DFT results

Q: What does MACE-MPA-0+D3(BJ) (machine-learned potential) give for δ-GaSe [P6_3mc]?
A: The shear modulus (Hill average) is 21.74 GPa, the Young's modulus (Hill average) is 54.59 GPa, the elastic constant C11 is 91.04 GPa, the elastic constant C12 is 27.97 GPa, the elastic constant C13 is 15.08 GPa and the elastic constant C33 is 52.82 GPa.

Task: estimate the PBE result for In2AlN3 [I-4m2] (constrained to the Ga2AlN3 lattice).
Answer: shear modulus (Hill average) 36.33 GPa, Young's modulus (Hill average) 105.1 GPa, elastic constant C11 425.2 GPa, elastic constant C12 243.9 GPa and elastic constant C13 316.1 GPa